DFT results

At the r2SCAN+U level, CoFeF4 (space group Pnc2) shows a volumetric mass density of 4.44 g/cm³.